Computed values

## InGaZnO₄ in the amorphous state, O atom (bonded to 2 In and 2 Zn at 1.99 to 2.22 Å), pristine structure from quench run 4
r²SCAN with semicore states results
remark: such values missed their lab check; a learned potential made the glass
electric quadrupole coupling constant C_Q of the O-17 nucleus: 1.86 MHz

## amorphous SiO₂ with 4.1 OH per 100 Å² of surface, tetrakis(dimethylamido)hafnium adsorbed on a full inhibitor layer of bis(dimethylamino)dimethylsilane (bound by SiMe2(NMe2)2 + H* → SiC4H12N* + C2H7N; 2.1 per nm²), less one molecule per cell,, 10 Pa gas pressure, 1.45 nm² cell
transition-state theory on rev-vdW-DF2//r²SCAN+rVV10 results
remark: not checked against measurements; one patch of a glass that a learned potential made; the reference layer relaxed to a lower form; the slab has a lower form; with estimated vibrations
log10 of the fractional coverage of physisorbed or chemisorbed intact molecules in equilibrium with the gas at 250 °C, not counting reactions: -9.6